DFT results

Compound	Space group	Theory	Field gradient Vzz (La) [×10²¹ V/m²]	Field gradient's asymmetry (La)	Quadrupole coupling size (La) [MHz]	Highest NQR line (La) [MHz]	Field gradient Vzz (Cu) [×10²¹ V/m²]
CuPd12La4	Im-3m	r2SCAN	-1.92	0.00	9.56	2.05	0.00